DFT results

According to r2SCAN+rVV10, the band of the C-C stretch of CH3 bonded to C (mixed with the N-C stretch of CH3 bonded to N; the higher in wavenumber of 2 such; one mode per cell) at the reacting site before the step O-H* + O-Hf(NEtMe)3* → (O)2Hf(NEtMe)2* + HNEtMe (earlier: Hf(NEtMe)4 binds at O-H and loses NEtMe as HNEtMe) on amorphous SiO2 surface carrying 4.1 × 10¹⁴ OH/cm² (1.5 nm² surface cell) (remark: not checked against measurements; one small patch, and a learned potential made the glass) has an infrared intensity (per cell, field normal to the surface) of 2.7 km/mol.
According to r2SCAN+rVV10, the band of the bend of GeH bonded to Ge and two Si (4 modes per cell) at the reacting site before the step H* + H* → H2(g) (at two bonded surface atoms (Ge-H and Ge-H)) on Si(110)–H surface (1.3 nm² surface cell) (remark: not checked against measurements) has an infrared intensity (per cell, field normal to the surface) of 2.3 km/mol.
According to PBEsol, the band of the symmetric C-H stretch of CH3 bonded to Al (2 modes per cell) at the reacting site after the step O-H* + AlMe3 → O-AlMe2* + CH4 on amorphous InGaZnO4 surface carrying 6.9 × 10¹⁴ OH/cm² (1.2 nm² surface cell) (remark: not checked against measurements; one small patch, and a learned potential made the glass; the product may have lower forms) has an infrared intensity (per cell, field normal to the surface) of 4.1 km/mol.